Calculated properties

When K2ReI6 (P21/c) is calculated with r2SCAN+rVV10, the bulk modulus B is 14 GPa.
We ran r2SCAN on TiNi4Cd (F-43m) and found that its magnetic moment per atom is 0.0 μB/atom.
We ran r2SCAN on Cs3O8Ru2 (R-3m) and found that its ΔH_f is -1.4 eV atom⁻¹.
We ran r2SCAN on Li3S4Ta (P63mc) and found that its atomic volume is 22 Å³/atom.
We ran the learned potential PET-OMATPES, at its own relaxed structure and not DFT's on FeGaO6Rh2 (P-6m2) and found that its volume after relaxation with a machine-learning potential only is 10.68 Å³/atom, its MLIP formation energy of the MLIP-relaxed structure is -1.322 eV atom⁻¹ and its energy above the convex hull after relaxation with a machine-learned potential alone is 9 meV/atom.
We ran HSE06 on BaSi2-type Ge2Sr and found that its calculated minimum direct energy gap is 0.97 eV.
We ran r2SCAN+D4 on AsCl3O2 (Pc) and found that its density ρ is 2.37 g/cm3 and its energy relative to the most stable decomposition products is 164 meV/atom.
We ran HSE06 on Br2HTlV (Cmcm) and found that its largest local moment is 1.89 μB, its μ_0M is 0.00 T and its energy advantage of parallel spin alignment over the best alternative arrangement is -180 meV per magnetic atom.
We ran r2SCAN on CsF7KV (Pmmn) and found that its ΔH_f is -3.0 eV atom⁻¹.
We ran r2SCAN on TiO2 (R-3m) and found that its density ρ is 3.73 g/cm3 and its E_coh is 6.61 eV atom⁻¹. In the lab, TiO2 (tetragonal) shows a density of 4.24 g/cm³ (X-ray) and a cohesive energy of 1905 kJ/mol (atomization energy at 0 K).
When cubic perovskite HfO3Sr is calculated with r2SCAN, the atomic volume is 14 Å³/atom.
We ran r2SCAN on AlNbTc (Cmcm) and found that its density ρ is 7.70 g/cm3, its energy relative to the most stable decomposition products is 83 meV/atom, its E_coh is 5.81 eV atom⁻¹ and its electronic density of states at the Fermi level N(E_F) is 0.79 per eV per atom.
When BS3Tl (P21/c) is calculated with PBE, the ΔH_f is -0.4 eV atom⁻¹.
We ran r2SCAN on Bi2Ga2Na2O7 (P-3) and found that its atomic volume is 16 Å³/atom.
When AgHf2IrTe4 (Fd-3m) is calculated with r2SCAN, the bulk modulus B is 67 GPa.
When AuNaSb (P63mc) is calculated with r2SCAN, the atomic volume is 23 Å³/atom.
When CaIn2MgRh2 (P21/m) (spin-restricted) is calculated with r2SCAN, the rigidity modulus is 23 GPa and the elastic modulus (E) is 63 GPa.
When Ge2LiRbS5 (P2221) is calculated with r2SCAN+rVV10, the atomic volume is 23 Å³/atom.
We ran r2SCAN+rVV10 on AsHgTl (Pnma) and found that its atomic volume is 25 Å³/atom.
When BrO3Sr2Tl (P-6m2) is calculated with r2SCAN, the density ρ is 5.82 g/cm3.
When CaO5SiV (P21/c) is calculated with r2SCAN, the ΔH_f is -3.1 eV atom⁻¹.
When HgO4W (C2/c) is calculated with r2SCAN, the rigidity modulus is 36 GPa and the elastic modulus (E) is 94 GPa.
We ran HSEsol on Br5Cs2Pd (I4mm) and found that its calculated band gap is 1.4 eV.
When Cs3Ba2As2I (C2/c) is calculated with PBE, the density ρ is 3.51 g/cm3, the energy relative to the most stable decomposition products is 58 meV/atom and the E_coh is 2.56 eV atom⁻¹.